| Formula | Case | Functional | Remark | Result |
|---|---|---|---|---|
| initially bare monoclinic HfO2(-111), after replacing 3.1 O per nm² by S | 1.31 nm² cell | HSE06//r2SCAN+rVV10 | - | highest occupied level of the slab's upper half (relative to vacuum) -6.66 eV; lowest unoccupied level of the slab's upper half (relative to vacuum) -2.97 eV |
| reconstructed clean β-Si3N4(0001) surface after replacement of 1.3 N atoms per nm² with 3 Cl each | simulation cell with a 1.50 nm² cross-section parallel to the surface | HSE06//r2SCAN+rVV10 | a rebuilt layer, which a real surface needn't reach | highest occupied level of the slab's upper half (relative to vacuum) -7.44 eV; lowest unoccupied level of the slab's upper half (relative to vacuum) -3.18 eV |
| initially unpassivated AlN(10-10) with hydrogen adsorbed to an areal density of 6.5 atoms/nm² | simulation cell with a 0.93 nm² cross-section parallel to the surface | HSE06//r2SCAN+rVV10 | - | highest occupied level of the slab's upper half (relative to vacuum) -6.88 eV; lowest unoccupied level of the slab's upper half (relative to vacuum) -2.37 eV |
| Si(111), with one H on each top Si atom, after replacing 2.6 H per nm² by F | 1.15 nm² cell | HSE06//r2SCAN+rVV10 | r2SCAN+rVV10 missed its lab check on level shifts | highest occupied level of the slab's upper half (relative to vacuum) -5.78 eV; lowest unoccupied level of the slab's upper half (relative to vacuum) -4.10 eV |
| F-substituted a-InGaZnO4 (initially bare, 0.9 O nm⁻² replaced, 2 F for each) | simulation cell with a 1.16 nm² cross-section parallel to the surface | HSE06//r2SCAN+rVV10 | one patch of a glass that a learned potential made | highest occupied level of the slab's upper half (relative to vacuum) -7.72 eV; lowest unoccupied level of the slab's upper half (relative to vacuum) -4.60 eV |
| rutile TiO2 with 1.7 substitutions per nm² (2 Br for one O) on its originally clean (110) facet | simulation cell with a 1.15 nm² cross-section parallel to the surface | r2SCAN+rVV10 | a rebuilt layer, which a real surface needn't reach; sensitive to the slab's thickness | highest occupied level of the slab's upper half (relative to vacuum) -7.96 eV; lowest unoccupied level of the slab's upper half (relative to vacuum) -5.77 eV |
| a rearranged form of bare β-Ga2O3(010), after replacing 2.9 O per nm² by 2 F each | 1.37 nm² cell | r2SCAN+rVV10 | a rebuilt layer, which a real surface needn't reach | highest occupied level of the slab's upper half (relative to vacuum) -7.40 eV; lowest unoccupied level of the slab's upper half (relative to vacuum) -4.55 eV |
| initially clean, siloxane-terminated α-quartz SiO2(0001) surface after adsorption of 2.8 HBr molecules per nm² | simulation cell with a 1.44 nm² cross-section parallel to the surface | HSE06//r2SCAN+rVV10 | a rebuilt layer, which a real surface needn't reach | highest occupied level of the slab's upper half (relative to vacuum) -8.47 eV; lowest unoccupied level of the slab's upper half (relative to vacuum) -1.35 eV |
| hydroxylated MgO(111) with 13.1 bridging OH/nm², plus 8.7 adsorbed HF/nm² | simulation cell with a 0.92 nm² cross-section parallel to the surface | r2SCAN+rVV10 | a rebuilt layer, which a real surface needn't reach | highest occupied level of the slab's upper half (relative to vacuum) -7.16 eV |
| Si0.5Ge0.5(100)-(2×1), with one H on each dimer atom, after adsorbing 0.8 HF per nm² | simulation cell with a 1.23 nm² cross-section parallel to the surface | HSE06//r2SCAN+rVV10 | a rebuilt layer, which a real surface needn't reach; one random arrangement of the alloy; r2SCAN+rVV10 missed its lab check on level shifts | highest occupied level of the slab's upper half (relative to vacuum) -5.33 eV; lowest unoccupied level of the slab's upper half (relative to vacuum) -3.44 eV |
| HBr/InP(110) (2.0 molecules nm⁻² adsorbed on the clean surface) | simulation cell with a 1.47 nm² cross-section parallel to the surface | r2SCAN+rVV10 | this method missed its lab check on level shifts | highest occupied level of the slab's upper half (relative to vacuum) -6.14 eV; lowest unoccupied level of the slab's upper half (relative to vacuum) -4.65 eV |
| hydroxylated rutile SnO2(110), with 4.7 terminal OH and 4.7 bridging OH per nm², after replacing 9.3 OH per nm² by Cl | simulation cell with a 1.29 nm² cross-section parallel to the surface | HSE06//r2SCAN+rVV10 | sensitive to the slab's thickness | highest occupied level of the slab's upper half (relative to vacuum) -7.36 eV; lowest unoccupied level of the slab's upper half (relative to vacuum) -6.16 eV |
| initially bare bixbyite Y2O3(111), after adsorbing 0.5 HCl per nm² | 1.94 nm² cell | HSE06//r2SCAN+rVV10 | - | highest occupied level of the slab's upper half (relative to vacuum) -6.54 eV; lowest unoccupied level of the slab's upper half (relative to vacuum) -1.79 eV |
| rearranged OH-terminated amorphous Al2O3 with 3.6 OH/nm² replaced by Cl | simulation cell with a 1.11 nm² cross-section parallel to the surface | r2SCAN+rVV10 | a rebuilt layer, which a real surface needn't reach; one patch of a glass that a learned potential made | highest occupied level of the slab's upper half (relative to vacuum) -7.63 eV; lowest unoccupied level of the slab's upper half (relative to vacuum) -3.29 eV |
| hydroxylated bixbyite In2O3(111), with 3.4 bridging OH per nm², after replacing 1.1 OH per nm² by Br | simulation cell with a 1.78 nm² cross-section parallel to the surface | HSE06//r2SCAN+rVV10 | - | highest occupied level of the slab's upper half (relative to vacuum) -7.16 eV; lowest unoccupied level of the slab's upper half (relative to vacuum) -4.38 eV |
| fluorinated wurtzite ZnO(0001) surface with an initial bridging F coverage of 5.6 nm⁻² and 3.7 O atoms per nm² each replaced by 2 F atoms | simulation cell with a 1.08 nm² cross-section parallel to the surface | r2SCAN+rVV10 | the polar slab has an unscreened field | highest occupied level of the slab's upper half (relative to vacuum) -7.44 eV; lowest unoccupied level of the slab's upper half (relative to vacuum) -5.75 eV |
| rearranged hydroxyl-terminated (OH) hexagonal La2O3(0001) slab after HCl adsorption at 6.7 molecules nm⁻² | simulation cell with a 1.20 nm² cross-section parallel to the surface | r2SCAN+rVV10 | a rebuilt layer, which a real surface needn't reach | highest occupied level of the slab's upper half (relative to vacuum) -6.82 eV; lowest unoccupied level of the slab's upper half (relative to vacuum) -2.36 eV |
| restructured a-Ta2O5 with OH groups after adsorption of 3.1 HF molecules per nm² | simulation cell with a 1.27 nm² cross-section parallel to the surface | HSE06//r2SCAN+rVV10 | one patch of a glass that a learned potential made | highest occupied level of the slab's upper half (relative to vacuum) -8.20 eV; lowest unoccupied level of the slab's upper half (relative to vacuum) -3.18 eV |
| 4H-SiC(0001), with one H on each top Si atom, after adsorbing 12.2 O per nm² | simulation cell with a 0.98 nm² cross-section parallel to the surface | HSE06//r2SCAN+rVV10 | a rebuilt layer, which a real surface needn't reach; on the hexagonally stacked one of this polytype's two terraces; r2SCAN+rVV10 missed its lab check on level shifts | highest occupied level of the slab's upper half (relative to vacuum) -4.78 eV; lowest unoccupied level of the slab's upper half (relative to vacuum) -0.57 eV |